Computed values

r²SCAN gives a (0001) slab of ZrWGe4 (P6_422) a surface energy of 1.54 J m⁻².